{"compound": "Ag1 Cu1 Ga2 Se3 Te1", "space_group": "P1", "method": "HSE", "average distance between Se and its 4 nearest neighbours [Å]": 2.501}
{"compound": "Ag1 In2 Mn1 S1 Se3", "space_group": "Cm", "method": "GGA-PBEsol", "average distance between Se and its 4 nearest neighbours [Å]": 2.604, "average distance between S and its 4 nearest neighbours [Å]": 2.486}
{"compound": "Hg1 S1 Se1 Zn1", "space_group": "Cm", "method": "HSE", "average distance between Se and its 4 nearest neighbours [Å]": 2.572}
{"compound": "Fe4As4TeSe3", "space_group": "P1", "method": "r²SCAN", "average distance between Se and its 4 nearest neighbours [Å]": 2.486}
{"compound": "Hg2 Se3 Te2 Zn3", "space_group": "Cm", "method": "HSE", "average distance between Se and its 4 nearest neighbours [Å]": 2.576}
{"compound": "Ag2Ga2TeSe3", "space_group": "Fmm2", "method": "r²SCAN", "average distance between Se and its 4 nearest neighbours [Å]": 2.545}
{"compound": "Hg2 Mg1 S1 Se2", "space_group": "P1", "method": "r²SCAN", "average distance between Se and its 4 nearest neighbours [Å]": 2.642}
{"compound": "Ag2 Hg1 O1 Se3 Si1", "space_group": "Cm", "method": "HSE", "average distance between Se and its 4 nearest neighbours [Å]": 2.572}
{"compound": "Cd3 Mg1 Se6 Zn2", "space_group": "Cm", "method": "HSE", "average distance between Se and its 4 nearest neighbours [Å]": 2.586}
{"compound": "Ti2Te5Se", "space_group": "Pm", "method": "r2SCAN+D3(BJ)", "average distance between Se and its 4 nearest neighbours [Å]": 2.752, "average distance between Te and its 4 nearest neighbours [Å]": 2.899}
{"compound": "Se1 Sn4 Te7 Zn4", "space_group": "Cm", "method": "rev-vdW-DF2", "average distance between Se and its 4 nearest neighbours [Å]": 2.975, "average distance between Te and its 4 nearest neighbours [Å]": 2.889}
{"compound": "Mg10 S1 Se1 Te8", "space_group": "C222", "method": "HSE", "average distance between Se and its 4 nearest neighbours [Å]": 2.631}
{"compound": "Ag2 Al2 S2 Se1 Te1", "space_group": "P1", "method": "HSE", "average distance between Se and its 4 nearest neighbours [Å]": 2.561}
{"compound": "Cu4 S2 Se1 Te1", "space_group": "P1", "method": "GGA-PBEsol", "average distance between Se and its 4 nearest neighbours [Å]": 2.383}
{"compound": "Hg4 Mg2 S2 Se3 Te1", "space_group": "P1", "method": "HSE", "average distance between Se and its 4 nearest neighbours [Å]": 2.642}
{"compound": "Mg1 S1 Se2 Te3 Zn5", "space_group": "Pm", "method": "HSE", "average distance between Se and its 4 nearest neighbours [Å]": 2.516, "average distance between Te and its 4 nearest neighbours [Å]": 2.647}